First-principles data

rev-vdW-DF2 gives SiH₃CH₃* → CH₃* + SiH₃* on the Co/Si-terminated CoSi(100) surface with 20.5 preadsorbed Co atoms/nm² (surface cell area 1.17 nm²) (remark: this method missed its lab check on clean surfaces' barriers; the path may rise further; only an estimate, as no saddle converged; further bonds break past the saddle) an ETS relative to the gas-phase reactant of -1.55 eV.
PBEsol ΔSCF on HSE06 geometries gives a Ga atom (bonded to 3 O at 1.85 to 1.92 Å and 1 In at 2.77 Å; 1.5 Å from the defect's centre; 6.8 Å into the amorphous InGaZnO4 from the interface) at an O vacancy (charge 0; 6.3 Å into the amorphous InGaZnO4 from the interface) in a stack of bilayer of a-HfO₂ on top of a-InGaZnO₄ (remark: atoms' shifts narrowly missed their lab check; one small model of the interface; includes a wider rearrangement of the stack) a Ga 2p core-level shift (CLS) referenced to the same atom in the defect-free cell of -0.29 eV, a Ga 2p binding-energy shift excluding final-state screening, vs. the same atom with no defect of 0.32 eV and a final-state component of the Ga 2p CLS vs. the same atom in the defect-free cell of -0.61 eV.